Calculated properties

With ωB97M-V/SMD//B3LYP-D4 with no outer waters, we obtain for [Ni(NH3)4(H2O)2]²⁺(aq) + NH3(aq) ⇌ [Ni(NH3)5(H2O)]²⁺(aq) + H2O (remark: this method missed its lab check; the method's mean absolute error on like measurements is 8.1 log units) a log10 of the association constant at 25 °C of 3.3 and a standard molar Gibbs energy of reaction at 25 °C of -18.8 kJ/mol. Calculations on the formation of [Ga(C2H4N4)(H2O)5]³⁺ from [Ga(H2O)6]³⁺ and C2H4N4 in water with loss of H2O (ligand, in any protonation state: 3-amino-1,2,4-triazole) with ωB97M-V/C-PCM//B3LYP-D4 with no outer waters (remark: the same calculation in ωB97M-V/SMD missed its lab check) yield a log10 of the association constant at 25 °C of 6.1. With PBE0-D3(BJ)/SMD//B3LYP-D4 with 12 explicit outer waters, we obtain for the formation of [Cu(C2H3N)(H2O)3]⁺ from [Cu(H2O)4]⁺ and C2H3N in aqueous solution with release of H2O (ligand, in any protonation state: acetonitrile) (remark: the same calculation in ωB97M-V/SMD missed its lab check; the method's mean absolute error on like measurements is 2.2 log units) a log10 of the association constant at 25 °C of 6.1. With ωB97M-V/SMD//B3LYP-D4 with no outer waters, we obtain for the reaction [SnCl5(H2O)]⁻ + Cl⁻ ⇌ [SnCl6]²⁻ + H2O in aqueous solution (remark: this method missed its lab check; the method's mean absolute error on like measurements is 8.1 log units) a log10 of the association constant at 25 °C of 5.2 and a standard molar Gibbs energy of reaction at 25 °C of -29.6 kJ/mol. Calculations on F⁻ coordination to aqueous [MoF(H2O)5]²⁺ forming [MoF2(H2O)4]⁺ and releasing H2O with PBE0-D3(BJ)/SMD//B3LYP-D4 with 12 explicit outer waters (remark: the same calculation in ωB97M-V/SMD missed its lab check; the method's mean absolute error on like measurements is 2.2 log units) yield a log10 of the association constant at 25 °C of 2.7. With DLPNO-CCSD(T)/CBS//B3LYP-D4 plus ωB97M-V/SMD solvation with no outer waters, we obtain for [Au(H2O)4]³⁺(aq) + C3H2O4²⁻(aq) ⇌ [Au(C3H3O4)(OH)(H2O)2]⁺(aq) + H2O (ligand, in any protonation state: malonate) (remark: the same calculation in ωB97M-V/SMD missed its lab check; the method's mean absolute error on like measurements is 9.5 log units) a log10 of the association constant at 25 °C of 47.6. Calculations on the aqueous equilibrium [PtCl(H2O)3]⁺ + Cl⁻ ⇌ [PtCl2(H2O)2] + H2O with ωB97M-V/SMD//B3LYP-D4 with 12 explicit outer waters (remark: this method missed its lab check; the method's mean absolute error on like measurements is 1.8 log units) yield a log10 of the association constant at 25 °C of 3.5 and a standard molar Gibbs energy of reaction at 25 °C of -19.8 kJ/mol. With r2SCAN-D4/SMD//B3LYP-D4 with 12 explicit outer waters, we obtain for the solution-phase equilibrium C4H5NO4²⁻ + [Zn(H2O)6]²⁺ ⇌ [Zn(C4H5NO4)(H2O)3]⁰ + 3 H2O (solvent: water) (ligand, in any protonation state: iminodiacetate) (remark: the same calculation in ωB97M-V/SMD missed its lab check; the method's mean absolute error on like measurements is 1.9 log units; a structure keeps a stray imaginary mode) a log10 of the association constant at 25 °C of 14.8.